Calculated properties

r2SCAN ΔSCF on r2SCAN+rVV10 geometries gives a surface Ti atom (bonded to 5 O, and to O of the adsorbate; 0.7 Å below the adsorbate-free surface's top heavy atom) beside intact adsorbed SiMe3(OMe) on bare anatase TiO2(101) (coverage 0.86 per nm²) (remark: its lab check passed, but had no case like this; less sure for a transition metal in a compound) an initial-state part of the Ti 2p3/2 shift (relative to the substrate's own line) of -0.12 eV. r2SCAN ΔSCF on r2SCAN+rVV10 geometries gives a Ti atom (bonded to 4 N, and to N of the surface) of intact adsorbed Ti(NMe2)4 on bare GaN(10-10) (coverage 1.01 per nm²) (remark: not checked against measurements; partly dissociated, with a bond stretched by over 18%; less sure for a transition metal in a compound) an initial-state part of the Ti 2p3/2 shift (relative to Ti bonded to 4 N in gaseous Ti(NMe2)4) of 2.40 eV.